First-principles data

According to GFN1-xTB (tight binding), B3PAs2 (space group Imm2) has a wavenumber of the lowest-lying optical phonon at the Brillouin zone centre (negative if imaginary) of 171.6 cm-1.
According to MACE-MPA-0 (machine-learned potential), orthorhombic LiC (space group Immm) (-1% equibiaxial strain in (001)) has a wavenumber of the lowest-lying optical phonon at the Brillouin zone centre (negative if imaginary) of 255.4 cm-1.